Simulation summary

Task: estimate the GGA-PBEsol result for Ga2Al3P2As3(11-20) surface (#160) (5.9 Å film).
Answer: surface energy γ 0.86 J/m²